Calculated properties

When Sc2ZrN3 [Immm] (wavelength: 633, thickness: 10) is calculated with PBEsol, from the optical spectrum, the ωp,intra is 5.66 eV.

We ran r²SCAN, from the optical spectrum on NdPrTe [#139] and found that its ωp,intra is 3.67 eV.

When Sn₃Pd₂La₃ [#63] is calculated with r²SCAN, from the optical spectrum, the ωp,intra is 2.27 eV.

When Pt₂BaSb₂ [#12] is calculated with r²SCAN+rVV10, from the optical spectrum, the ωp,intra is 4.11 eV.

We ran r²SCAN+rVV10, from the optical spectrum on Sr4InO5 [I4] and found that its ωp,intra is 1.82 eV.

When MAX-phase GaTi₂N is calculated with r²SCAN, from the optical spectrum, the ωp,intra is 3.77 eV.

When Ti₄N₅ [#87] (wavelength: 633, thickness: 10) is calculated with r²SCAN, from the optical spectrum, the ωp,intra is 3.58 eV.

When GaHf₂C [#194] is calculated with r²SCAN, from the optical spectrum, the ωp,intra is 4.29 eV.

When ZnY₄Te₃ [#63] (wavelength: 633, thickness: 10) is calculated with r²SCAN+rVV10, from the optical spectrum, the ωp,intra is 3.01 eV.

We ran r²SCAN, from the optical spectrum on Zn₃Ag [#187] (wavelength: 633, thickness: 10) and found that its ωp,intra is 8.24 eV.

When CaNiIn4 [Cmcm] is calculated with r²SCAN+rVV10, from the optical spectrum, the ωp,intra is 5.16 eV.

When Ru₂CoSc₃ [#65] is calculated with r²SCAN, from the optical spectrum, the ωp,intra is 4.23 eV.

When B2 yttrium monosulphide is calculated with r²SCAN, from the optical spectrum, the ωp,intra is 4.61 eV.

When Ni₄Y₃B₄C₃ [#139] is calculated with r²SCAN, from the optical spectrum, the ωp,intra is 3.22 eV.

When Hf₆CoN₄ [#63] is calculated with r²SCAN+rVV10, from the optical spectrum, the ωp,intra is 3.41 eV.

We ran r²SCAN, from the optical spectrum on Os₄Sc₁₁ [#225] and found that its ωp,intra is 1.64 eV.